Computed values

1. bare β-Si3N4(0001), S atom (bonded to 2 H, and to Si of the surface) of intact adsorbed H2S, coverage 0.67 per nm²: r2SCAN ΔSCF on r2SCAN+rVV10 geometries (remark: its lab check passed, but had no case like this; the surface is metastable, as it has a lower form; at best metastable, as a reacted form is lower) S 2p3/2 core-level binding energy (CLBE, from the surface's pre-adsorption vacuum level, aligned to one measured peak) 170.93 eV
2. bare Si(100), with buckled dimers (p(2×2)), S atom (bonded to 2 H, and to Si of the surface) of intact adsorbed H2S, coverage 0.85 per nm²: r2SCAN ΔSCF on r2SCAN+rVV10 geometries (remark: its lab check passed, but had no case like this; at best metastable, as a reacted form is lower) S 2p3/2 core-level binding energy (CLBE, from the surface's pre-adsorption vacuum level, aligned to one measured peak) 169.56 eV
3. beta-Ga2O3 (010) (clean surface), S atom (in C2H5S; bonded to C, and to 2 Ga of the surface) of reacted EtSH (split into C2H5S (on Ga) and H (on O)), surface coverage 0.73 nm⁻²: HSE06 ΔSCF on r2SCAN+rVV10 geometries (remark: its lab check passed, but had no case like this; the surface is metastable, as it has a lower form; other products may be lower) S 2p3/2 core-level binding energy (CLBE, from the surface's pre-adsorption vacuum level, aligned to one measured peak) 168.67 eV
4. clean RuAl(110) slab, S atom (bonded to H and C, and to 2 Ru of the surface) of intact adsorbed EtSH, surface coverage 1.00 nm⁻²: PBEsol ΔSCF on r2SCAN+rVV10 geometries (remark: its lab check passed, but had no case like this; at best metastable, as a reacted form is lower) S 2p3/2 core-electron binding energy (CEBE) from E_F on a scale anchored to one measured line 164.10 eV